Simulation summary

r2SCAN ΔSCF on r2SCAN+rVV10 geometries predicts that a C atom (bonded to 2 H and 2 C; one of 2 alike) of intact adsorbed BuNH2 on half-monolayer (2×1) phase of O in triply coordinated sites on Mo(110) (at a coverage of 0.89/nm²) (remark: not checked against measurements; the hole is probably overscreened in this small cell) has a core-level C 1s binding-energy shift (relative to C bonded to 2 H and 2 C in gaseous BuNH2, 1.52 and 1.52 Å from its heavy neighbours, after adding the adsorbate-free surface's work function) of -0.39 eV and a final-state (screening) part of the C 1s shift (relative to C bonded to 2 H and 2 C in gaseous BuNH2, 1.52 and 1.52 Å from its heavy neighbours, after adding the adsorbate-free surface's work function) of -1.51 eV.
HSE06 ΔSCF on r2SCAN+rVV10 geometries predicts that a C atom (bonded to 3 H and N; one of 4 alike) of intact adsorbed SiMe2(NMe2)2 on amorphous HfO2 with 6.7 OH per nm² (coverage 0.84 per nm²) (remark: not checked against measurements; one small patch, and a learned potential made the glass) has a core-level C 1s binding-energy shift (relative to C bonded to 3 H and N in gaseous SiMe2(NMe2)2) of -1.05 eV.
r2SCAN ΔSCF on r2SCAN+rVV10 geometries gives a C atom (in C2H5; bonded to 2 H and C, and to Ir of the surface) of reacted ZnEt2 (split into C2H5Zn (on Ir) and C2H5 (on Ir)) on O-covered Ir(111) (0.25 ML, fcc sites, 2×2) (at a coverage of 0.98/nm²) (remark: not checked against measurements; other products may be lower) a core-level C 1s binding-energy shift (relative to C bonded to 2 H, C and Zn in gaseous ZnEt2, after adding the adsorbate-free surface's work function) of -1.05 eV, an initial-state part of the C 1s shift (relative to C bonded to 2 H, C and Zn in gaseous ZnEt2, after adding the adsorbate-free surface's work function) of 1.72 eV and a final-state (screening) part of the C 1s shift (relative to C bonded to 2 H, C and Zn in gaseous ZnEt2, after adding the adsorbate-free surface's work function) of -2.77 eV.
RPBE ΔSCF on r2SCAN+rVV10 geometries predicts that a C atom (bonded to H and 2 C; one of 5 alike) of intact adsorbed aniline on bare NiAl(110) (coverage 1.08 per nm²) (remark: not checked against measurements) has a core-level C 1s binding-energy shift (relative to C bonded to H and 2 C in gaseous aniline, 1.39 and 1.39 Å from its heavy neighbours, after adding the adsorbate-free surface's work function) of -0.73 eV.
r2SCAN ΔSCF on r2SCAN+rVV10 geometries gives a C atom (bonded to H, N and C; C-N 1.35 Å, C-C 1.40 Å) of intact adsorbed pyrrole on clean α-Al₂O₃(0001) (at a coverage of 0.73/nm²) (remark: not checked against measurements) a core-level C 1s binding-energy shift (relative to C bonded to H, N and C in gaseous pyrrole) of 0.22 eV, an initial-state part of the C 1s shift (relative to C bonded to H, N and C in gaseous pyrrole) of 1.29 eV and a final-state (screening) part of the C 1s shift (relative to C bonded to H, N and C in gaseous pyrrole) of -1.07 eV.
PBEsol ΔSCF on r2SCAN+rVV10 geometries gives a C atom (in C4CrO4; bonded to O and Cr; one of 2 alike) of reacted Cr(CO)6 (split into C4CrO4 (on Ru) and 2 × CO (on Ru)) on uncovered (0001) face of ruthenium (at a coverage of 0.99/nm²) (remark: not checked against measurements; other products may be lower) a core-level C 1s binding-energy shift (relative to C bonded to O and Cr in gaseous Cr(CO)6, after adding the adsorbate-free surface's work function) of -3.02 eV.
r2SCAN ΔSCF on r2SCAN+rVV10 geometries gives a C atom (in C3H12HfN3; bonded to 2 H, N and C) of the adsorbed product of the step N-Hf(NH2)(NEtMe)2* + NH3 → N-Hf(NH2)2(NEtMe)* + HNEtMe (earlier: Hf(NEtMe)4 binds at N-H and loses NEtMe as HNEtMe, then NH3 replaces the grafted group's NEtMe with NH2, releasing HNEtMe) on β-Si3N4(0001) with 6.0 NH2 and 6.0 NH per nm² (coverage 0.67 per nm²) (remark: not checked against measurements; the product may have lower forms) a core-level C 1s binding-energy shift (relative to C bonded to 2 H, N and C in gaseous Hf(NEtMe)4) of -1.35 eV, an initial-state part of the C 1s shift (relative to C bonded to 2 H, N and C in gaseous Hf(NEtMe)4) of -0.56 eV and a final-state (screening) part of the C 1s shift (relative to C bonded to 2 H, N and C in gaseous Hf(NEtMe)4) of -0.79 eV.
r2SCAN ΔSCF on r2SCAN+rVV10 geometries predicts that a C atom (in C6H15O3Si; bonded to 3 H and C; one of 3 alike) of the adsorbed product of the step O-H* + Si(OEt)4 → O-Si(OEt)3* + EtOH on amorphous SiO₂ bearing 4.1 OH groups per square nanometer (at a coverage of 0.69/nm²) (remark: not checked against measurements; one small patch, and a learned potential made the glass; the surface is metastable, as it has a lower form; the product may have lower forms) has a core-level C 1s binding-energy shift (relative to C bonded to 3 H and C in gaseous Si(OEt)4) of -0.12 eV, an initial-state part of the C 1s shift (relative to C bonded to 3 H and C in gaseous Si(OEt)4) of 0.46 eV and a final-state (screening) part of the C 1s shift (relative to C bonded to 3 H and C in gaseous Si(OEt)4) of -0.58 eV.
r2SCAN ΔSCF on r2SCAN+rVV10 geometries gives a C atom (in C3H7O2; bonded to H, 2 O and C) of reacted EtCOOH (turned into C3H7O2 (with H from the slab, on Si)) on Si₀.₅Ge₀.₅(100)-(2×1) slab whose dimer atoms each carry one H (at a coverage of 0.82/nm²) (remark: not checked against measurements; one random arrangement of the alloy; other products may be lower) a core-level C 1s binding-energy shift (relative to C bonded to 2 O and C in gaseous EtCOOH) of -2.53 eV, an initial-state part of the C 1s shift (relative to C bonded to 2 O and C in gaseous EtCOOH) of -0.28 eV and a final-state (screening) part of the C 1s shift (relative to C bonded to 2 O and C in gaseous EtCOOH) of -2.25 eV.
r2SCAN ΔSCF on r2SCAN+rVV10 geometries gives a C atom (in C4H12NSi; bonded to 3 H and C; one of 2 alike) of reacted SiH3(NEt2) (split into C4H12NSi (on Co and Si) and H (on Co and Si)) on (111)-oriented CoSi₂ with a bare surface ending in the atomic planes Si, Co, Si (at a coverage of 0.91/nm²) (remark: not checked against measurements; other products may be lower) a core-level C 1s binding-energy shift (relative to C bonded to 3 H and C in gaseous SiH3(NEt2), after adding the adsorbate-free surface's work function) of -0.53 eV, an initial-state part of the C 1s shift (relative to C bonded to 3 H and C in gaseous SiH3(NEt2), after adding the adsorbate-free surface's work function) of 1.26 eV and a final-state (screening) part of the C 1s shift (relative to C bonded to 3 H and C in gaseous SiH3(NEt2), after adding the adsorbate-free surface's work function) of -1.79 eV.
PBEsol ΔSCF on r2SCAN+rVV10 geometries gives a C atom (in C5H5Ru; bonded to H, 2 C and Ru; one of 5 alike) of the adsorbed product of the step RuCp2 → Ru(C5H5)* + C5H5* on pristine TiN(100) (at a coverage of 0.86/nm²) (remark: not checked against measurements; the product may have lower forms) a core-level C 1s binding-energy shift (relative to C bonded to H, 2 C and Ru in gaseous RuCp2, after adding the adsorbate-free surface's work function) of -2.49 eV.
PBEsol ΔSCF on r2SCAN+rVV10 geometries predicts that a C atom (bonded to 3 H and C) of intact adsorbed EtSH on pristine RuAl(110) (at a coverage of 1.00/nm²) (remark: not checked against measurements; at best metastable, as a reacted form is lower; the hole is probably overscreened in this small cell) has a core-level C 1s binding-energy shift (relative to C bonded to 3 H and C in gaseous EtSH, after adding the adsorbate-free surface's work function) of -0.81 eV.
r2SCAN ΔSCF on r2SCAN+rVV10 geometries predicts that a C atom (bonded to H and 2 O, and to N of the surface) of intact adsorbed HCOOH on clean, distorted cubic TaN(100) surface (at a coverage of 0.65/nm²) (remark: not checked against measurements; the thin slab distorts; the surface is metastable, as it has a lower form; the slab is probably too thin, so it may be 0.4 eV off; at best metastable, as a reacted form is lower) has a core-level C 1s binding-energy shift (relative to C bonded to H and 2 O in gaseous HCOOH, after adding the adsorbate-free surface's work function) of -3.67 eV, an initial-state part of the C 1s shift (relative to C bonded to H and 2 O in gaseous HCOOH, after adding the adsorbate-free surface's work function) of 0.06 eV and a final-state (screening) part of the C 1s shift (relative to C bonded to H and 2 O in gaseous HCOOH, after adding the adsorbate-free surface's work function) of -3.73 eV.
PBEsol ΔSCF on r2SCAN+rVV10 geometries predicts that a C atom (in C5H7O2; bonded to 3 H and C; one of 2 alike) of reacted acetylacetone (enol) (split into C5H7O2 (on Ga) and H (on N)) on pristine GaN(101̄0) (at a coverage of 1.01/nm²) (remark: not checked against measurements; other products may be lower) has a core-level C 1s binding-energy shift (relative to C bonded to 3 H and C in gaseous Hacac, 1.50 Å from its heavy neighbour) of -0.91 eV.
r2SCAN ΔSCF on r2SCAN+rVV10 geometries gives a C atom (bonded to 2 H and 2 C; one of 2 alike) of intact adsorbed BuNH2 on Si(100)-(2×1), with one Cl on each dimer atom (coverage 0.85 per nm²) (remark: not checked against measurements) a core-level C 1s binding-energy shift (relative to C bonded to 2 H and 2 C in gaseous BuNH2, 1.52 and 1.52 Å from its heavy neighbours) of 0.26 eV, an initial-state part of the C 1s shift (relative to C bonded to 2 H and 2 C in gaseous BuNH2, 1.52 and 1.52 Å from its heavy neighbours) of 1.30 eV and a final-state (screening) part of the C 1s shift (relative to C bonded to 2 H and 2 C in gaseous BuNH2, 1.52 and 1.52 Å from its heavy neighbours) of -1.04 eV.
PBEsol ΔSCF on r2SCAN+rVV10 geometries predicts that a C atom (in CH3; bonded to 3 H, and to Ga of the surface) of reacted GaMe3 (split into C2H6Ga (on As) and CH3 (on Ga)) on pristine GaAs(110) (at a coverage of 0.74/nm²) (remark: not checked against measurements; other products may be lower) has a core-level C 1s binding-energy shift (relative to C bonded to 3 H and Ga in gaseous GaMe3) of -1.57 eV.